{"formula": "wurtzite cadmium(II) oxide", "sg": "P6₃mc", "case": "(112̄0) in-plane biaxial strain of +1%", "xc": "PET-OMat-S (machine-learned potential)", "ΔE vs. the undeformed cell [meV atom⁻¹]": 1.057, "average of the two in-plane principal stresses (tension taken as positive) [GPa]": 1.017}
{"formula": "Bi₂TeSe", "sg": "P3m1", "case": "uniaxial strain ∥ [11̄00]: -3%", "xc": "PBE+D3(BJ)", "cell volume per atom [Å³/atom]": 30.9}